Simulation summary

c-Si (Fd-3m) at a substitutional Al doping level of 7.7×10²⁰ cm⁻³ (atomic fraction 1.56%), non-SOC calculation, ordered array of neutral impurities, host at its undoped r2SCAN lattice constants / TASK on r2SCAN geometries (remark: the same calculation in HSE06 missed its lab check) / theoretical change in the band gap on doping (between the host-like band edges): -0.072 eV
InGaZnO₄ in the amorphous phase, Ga atom (bonded to 4 O; 3.75 Å from the defect) at interstitial H (charge +1; as a hydroxyl; nearest metals Zn at 2.4 Å, In at 2.7 Å, In at 2.9 Å, Zn at 2.9 Å and In at 2.9 Å) / DFT-r2SCAN (remark: not checked against measurements; a learned potential made the glass; includes a lasting rearrangement of the glass; without the cell's charged background, about 0.2 eV higher per unit of positive charge; with the core hole its sign may differ) / initial-state Ga 1s binding-energy shift (relative to its element's mean in the defect-free film): -0.39 eV / initial-state Ga 1s binding-energy shift (relative to the same atom without the defect): -0.04 eV